Calculated properties

CdInGaO4 in Cm, neutral In vacancy (6-fold site), 28-atom cell; DFT-PBEsol; total magnetization of the cell: 3 μ_B; maximum local spin moment: 0.474 μ_B
Mg2MoInO6 in R3, Ca substituting for Mg (site 1 of 2), 1 in 8; DFT-PBEsol; total magnetization of the cell: 4 μ_B; maximum local spin moment: 0.558 μ_B
RbMgBO3 in P213, cubic, neutral B self-interstitial (B_i), 24-atom cell; EV93; total magnetization of the cell: 1 μ_B; maximum local spin moment: 0.126 μ_B; median energy of optical transitions: 11.52 eV
SrS3 in Aea2, Lu substituting for Sr, 25% Lu; r2SCAN+rVV10; total magnetization of the cell: 1 μ_B; maximum local spin moment: 0.243 μ_B
Ba2OsInO6 in Fm-3m, cubic, Na at the Ba position (Na_Ba), 1 in 6; DFT-r2SCAN (remark: not the ground state); total magnetization of the cell: 8 μ_B; maximum local spin moment: 1.498 μ_B
MgCd2Zn3Se6 in Cm, monoclinic, Ga at the Cd position (Ga_Cd) (site 2 of 2), 1 in 6; DFT-r2SCAN (remark: doubtful); total magnetization of the cell: 0.500 μ_B; maximum local spin moment: 0.129 μ_B
Hg2NBr in P63/mmc, Te substituting for Br (6-fold site), 1 in 8; r2SCAN+rVV10; total magnetization of the cell: 1 μ_B; maximum local spin moment: 0.586 μ_B
4H-SiC, Ag at the Si position (Ag_Si) (site 1 of 2), 1 in 16; TASK (remark: doubtful: the moment doesn't fit the electron count, so bands are partly filled on this k-mesh); total magnetization of the cell: 1.438 μ_B; maximum local spin moment: 0.217 μ_B
Rb2CaMgSb2 in P-4m2, tetragonal, neutral Ca vacancy (V_Ca), 24-atom cell; DFT-r2SCAN; total magnetization of the cell: 2 μ_B; maximum local spin moment: 0.278 μ_B
Hf2TiV2Se10 in P-3m1, neutral V-on-Hf antisite, 45-atom cell; HISS; total magnetization of the cell: 10.03 μ_B; maximum local spin moment: 1.929 μ_B
RbCd4P2As in R-3m, rhombohedral, neutral P vacancy (V_P), 32-atom cell; DFT-r2SCAN (remark: doubtful); total magnetization of the cell: 0.335 μ_B; maximum local spin moment: 0.020 μ_B
CaInAlF6 in P312, trigonal, neutral interstitial H atom (H_i), 27-atom cell; DFT (LDA); total magnetization of the cell: 1 μ_B; maximum local spin moment: 0.328 μ_B
Rb5Co2O4 in P-1, triclinic, Ir at the Co position (Ir_Co) (3-fold site), 1 in 8; r2SCAN+rVV10; total magnetization of the cell: 18 μ_B; maximum local spin moment: 2.350 μ_B
post-perovskite MgGeO3 in Cmcm, orthorhombic, In at the Ge position (In_Ge), 16.7% In; TM; total magnetization of the cell: 1 μ_B; maximum local spin moment: 0.149 μ_B
Al2Ti2GeO9 in C2/m, monoclinic, N at the O position (N_O) (site 1 of 7), 1 in 18; DFT-r2SCAN; total magnetization of the cell: 1 μ_B; maximum local spin moment: 0.617 μ_B
Sc3CoAu2 in P4/mmm, tetragonal, Zn at the Au position (Zn_Au), 25% Zn; DFT-HSE06 (remark: doubtful); total magnetization of the cell: 1.118 μ_B